* Al₈Fe₄Dy (100) [I4/mmm]: r2SCAN γ_surf 1.65 J/m²
* copper aluminum ditelluride (CuAlTe₂) [I-42d], (110) surface plane: r2SCAN γ_surf 0.40 J/m²
* cesium strontium bromide (CsSrBr₃) [Pnma], (001) surface plane: r2SCAN+rVV10 γ_surf 0.31 J/m²
* Sn₁₆SbB₇F₅₆ (100) [Cm]: r2SCAN+rVV10 (remark: perhaps lowered by a distortion) γ_surf 0.16 J/m²
* V₃Ta₂Si (21-30) [P6₃/mmc]: r2SCAN γ_surf 2.82 J/m²
* Zn₂La₂O₅ (11-2) [C2/c]: r2SCAN (remark: may be polar) γ_surf 0.97 J/m²
* TlBe₂Hf₂ (201) [P4/mbm]: r2SCAN γ_surf 1.97 J/m²
* SnCuDy (10-12) [P6₃mc]: r2SCAN γ_surf 1.25 J/m²